compound	symmetry	theory	remark	energy of mixing ΔE$_{mix}$ (reference states: CdHgSTe and CdSnSTe, both in space group Cm) [meV atom⁻¹]
Cd$_2$SnHgS$_2$Te$_2$	Cm	PET-OMat-S (machine-learned potential)	doubtful: the cell and its end members may not have kept one structure	24.98